Computed values

Ag2BrI in R3m, (11-20) surface, 4.5 Å film by RPBE+D3 (remark: doubtful: it includes the strain energy of another functional's geometry) => surface energy 0.23 J/m2
L11 NiCu, (11-20) face, 7.4 Å film by PBEsol => surface energy 2.45 J/m2
Nb1 Ru5 Ti4 in P4/m, (101) face, 8.4 Å film by MACE-MPA-0 (machine-learned potential) => surface energy 2.56 J/m2
LaNi2SiGe in I4mm, (110) surface, 8.2 Å film by r2SCAN (remark: doubtful: it includes the strain energy of another functional's geometry) => surface energy 1.40 J/m2
ordered PbS0.75Se0.25 in R-3m, (11-20) face, 8.4 Å film by PBEsol => surface energy 0.36 J/m2
SnGeTe2 in R3m, (11-20) surface, 10.7 Å film by SevenNet-l3i5 (machine-learned potential) => surface energy 0.32 J/m2
α′-Ag3In, (111) face, 4.8 Å film by LDA => surface energy 1.02 J/m2
ordered Mg0.5Zn0.5O in Pmn2_1, (100) face, 5.0 Å film by MACE-MPA-0 (machine-learned potential) => surface energy 1.16 J/m2
Hf1 Ta1 in R-3m, (11-20) face, 7.6 Å film by PBEsol => surface energy 2.19 J/m2
Al3 Co2 in C2/m, (100) face, 3.7 Å film by EAM (force field) => surface energy 1.48 J/m2
MnP-type NiSi in Pnma, (100) surface, 10.3 Å film by optB88-vdW => surface energy 2.31 J/m2
ordered Ge0.25Si0.75O2 in Immm, (010) face, 9.0 Å film by PET-OMat-S+D3(BJ) (machine-learned potential) => surface energy 1.58 J/m2
PdNiGeSi in P21/m, (010) surface, 3.4 Å film by r2SCAN (remark: doubtful: it includes the strain energy of another functional's geometry) => surface energy 1.20 J/m2
Co2 Fe1 Pd2 in C2/m, (001) face, 10.4 Å film by PET-OMat-S (machine-learned potential) => surface energy 1.80 J/m2
fcc Ag, (111) face, 4.8 Å film by WC (remark: doubtful: it includes the strain energy of another functional's geometry) => surface energy 1.00 J/m2 [experimental value: Ag (Fm-3m): mean surface energy = 1.14 J/m² (crystal-vapour)]
B3 V2 in Cmcm, (001) face, 7.5 Å film by PBE => surface energy 3.64 J/m2
Ge1 N2 Zn1 in R3m, (11-20) face, 9.7 Å film by PBE => surface energy 1.06 J/m2
Cd1 Na2 Pb1 in F-43m, (110) face, 5.3 Å film by r2SCAN+SOC (remark: doubtful: it includes the strain energy of another functional's geometry) => surface energy 0.32 J/m2
Ag3 Cu4 Pt1 in R3m, (11-20) face, 5.4 Å film by r2SCAN (remark: doubtful: it includes the strain energy of another functional's geometry) => surface energy 1.39 J/m2
AlGa5N6 in P31m, (10-10) surface, 14.4 Å film by PET-MAD-S 1.6 (machine-learned potential) => surface energy 1.91 J/m2
γ-TiCu in P4/nmm, (001) surface, 11.7 Å film by PBEsol => surface energy 2.73 J/m2
ordered Hf0.5Ti0.5O2 in C2/m, (001) face, 19.4 Å film by PBEsol => surface energy 0.61 J/m2
Al1 Cu2 O4 Sc1 in P-3m1, (11-20) face, 7.5 Å film by LDA => surface energy 1.22 J/m2
Nb1 S1 in P-6m2, (11-20) face, 4.9 Å film by PBEsol => surface energy 1.30 J/m2